{"compound": "4H-SiC", "system": "V_Si–B_C center, hk configuration, C(h) and Si(k) sites, total magnetic moment 1 μ_B for q = -2 and 0 μ_B for q = -3", "method": "DD-r²SCAN", "remark": "the same atoms are lower as another defect; such values missed their lab check", "vertical emission energy for radiative electron capture at charge state -2 [eV]": 0.32, "E_opt (vertical), electron photoionization to the conduction band from charge -3 [eV]": 1.02, "vertical emission energy for radiative hole capture at charge state -3 [eV]": 2.48, "E_opt (vertical), hole photoionization to the valence band from charge -2 [eV]": 3.18}